| Crystal | Space group | Theory | Average distance from the P site to its 13 nearest neighbors [Å] |
|---|---|---|---|
| Co2InP | P21 | DFT-PBEsol | 2.739 |